According to r²SCAN, Ca2MgAl3 (R-3m, No. 166) has a share of sunlight that a flat surface absorbs of 33 %, a plasmonic quality −ε1/ε2 at 250 nm of 1.12, a reflectance at 250 nm of 61 % and a transmittance of daylight through a film 10 nm thick of 28 %. According to PBEsol, Lu3ZnC (Pm-3m, No. 221) has a volume of 20 Å³ per atom. According to PBEsol, tetragonal molybdenum digermanide (element: Ge) has a field gradient Vzz at Ge of -0.55 10²¹ V/m², an asymmetry η of the gradient at Ge of 0.00, a quadrupole coupling of ⁷³Ge of 2.60 MHz and a frequency of ⁷³Ge's highest NQR line of 0.43 MHz. According to HSE06, Sr(BrO3)2·H2O (C2/c) has a calculated band gap of 5.9 eV. At the PBEsol level, YRh5 (P6/mmm, No. 191) shows a calculated band gap of 0.0 eV. Experimentally, it has a band gap of 0 eV (a metal, no gap). According to r²SCAN+rVV10, InGa2Se2S (Cm, No. 8) has a formation energy of -0.7 eV per atom. At the r²SCAN level, elpasolite-type K2NaGaF6 (Fm-3m) shows a magnetic moment of 0.0 μB per atom. According to r²SCAN, PtSbSe (P2_12_12_1, No. 19) has a volume of 22 Å³ per atom.